Q: What does ωB97M-V//r²SCAN+rVV10 give for HNEtMe adsorbed on bare Si(100), with buckled dimers (p(2×2)) (molecularly adsorbed at 0.85 per nm²) (remark: the same calculation in r2SCAN+rVV10 missed its lab check)?
A: The adsorbate binding energy Eb (more negative = stronger binding) is -2.21 eV.

Task: estimate the r²SCAN+rVV10 result for As(NMe2)3 adsorbed on α-cristobalite SiO2(101) with 4.9 single silanols per nm² (molecularly adsorbed at 0.61 per nm²) (remark: this method missed its lab check).
Answer: adsorbate binding energy Eb (more negative = stronger binding) -0.99 eV

Q: What does rev-vdW-DF2//r²SCAN+rVV10 give for atomic O adsorbed on hydroxylated monoclinic HfO₂(001) (bridging OH: 7.6 nm⁻²) (areal density of adsorbates: 0.95 nm⁻²) (remark: not checked against measurements)?
A: The adsorbate binding energy Eb (more negative = stronger binding) is -2.64 eV and the E(adsorbate/surface) − E(surface) − ½E(O₂) is 0.44 eV.

Q: What does rev-vdW-DF2//r²SCAN+rVV10 give for SiHCl3 adsorbed on bare Ge(100), with buckled dimers (p(2×2)) (coverage 0.78 per nm², intact) (remark: the same calculation in r2SCAN+rVV10 missed its lab check; at best metastable, as a reacted form is lower in r2SCAN+rVV10)?
A: The adsorbate binding energy Eb (more negative = stronger binding) is -0.41 eV.

Q: What does CCSD(T)-corrected RPA+rSE//r²SCAN+rVV10 give for ZnEt2 adsorbed on β-Si3N4(0001) with 6.0 NH2 and 6.0 NH per nm² (molecularly adsorbed at 0.67 per nm²) (remark: not checked against measurements)?
A: The adsorbate binding energy Eb (more negative = stronger binding) is -0.64 eV.

Q: What does rev-vdW-DF2//r²SCAN+rVV10 give for atomic F adsorbed on 4H-SiC(000-1), with one H on each top C atom (coverage 1.02 per nm²) (remark: not checked against measurements; a bond of the surface opens)?
A: The adsorbate binding energy Eb (more negative = stronger binding) is -2.99 eV and the E(adsorbate/surface) − E(surface) − ½E(F₂) is -1.81 eV.

Q: What does RPA+rSE@PBEsol//r²SCAN+rVV10 give for ZrCl₄(ads) on surface-fluorinated α-phase Al₂O₃(0001) with 15.3 bridging F per 100 Å² (molecularly adsorbed at 0.73 per nm²) (remark: not checked against measurements)?
A: The adsorbate binding energy Eb (more negative = stronger binding) is -0.31 eV.

Task: estimate the optB88-vdW//rev-vdW-DF2 result for Al(CH3)Cl2 adsorbed on Ru(0001) (remark: the same calculation in rev-vdW-DF2 missed its lab check; a bond is so stretched that an adsorbate may be little more than its pieces; some starts fell apart, so it may be short-lived).
Answer: adsorption energy ΔE_ads (exothermic negative) -2.31 eV and formation energy ΔEf with respect to solid aluminum and gaseous CH₄, HCl and H₂ -4.09 eV

Q: What does rev-vdW-DF2 give for HCl on the (110) surface of molybdenum precovered with 10.7 oxygen atoms per nm² (in-plane cell area 1.12 nm²) (remark: this method missed its lab check on clean surfaces; an adsorbed state may be short-lived; the layer has a lower arrangement that the search missed)?
A: The adsorption energy ΔE_ads (exothermic negative) is -0.50 eV.

Q: What does vdW-DF2 give for SiH3(NEt2) adsorbed on TiN(111), with a full layer of NH in the places of the next N (molecularly adsorbed at 1.08 per nm²) (remark: not checked against measurements; an idealized termination)?
A: The adsorbate binding energy Eb (more negative = stronger binding) is -0.52 eV.